Simulation summary

According to DD-PBE0 on HSE06 geometries, the silicon self-interstitial in Si (charge -1, spin 1/2, about C2v symmetry, nucleus: Si with 4 Si at 2.35 to 2.36 Å, 5.99 Å from the atom with the most spin, mean of 4 alike) (remark: probably depends on the cell's size; sensitive to the k-mesh; the isotropic part lacks core polarization) has an isotropic ²⁹Si hyperfine coupling a of -8.64 MHz and an axial ²⁹Si hyperfine coupling b (A∥ = a + 2b) of 0.08 MHz.